compound & space group & system & theory & remark & result \\
\hline
Si & Fd-3m, #227 & cleavage along a (111) plane doped with Ge at Si sites, Γ_Ge = 1.95 nm⁻² (1 per 4 primitive 2D cells), cell charge q = 0, cleaved between atomic planes spaced by 2.36 Å & r2SCAN meta-GGA & on a k-mesh that may miss the band edges & theoretical band gap of the widely separated, unrelaxed cleaved halves 0.48 eV \\
Ge & Fd-3m, #227 & shear plane (111), shear direction [-1-12], remaining stresses zero & HSE06 on r2SCAN geometries & past the first instability in r2SCAN; on a coarse k-mesh that may miss the band edges & Eg at the highest stress reached with r2SCAN 0.00 eV \\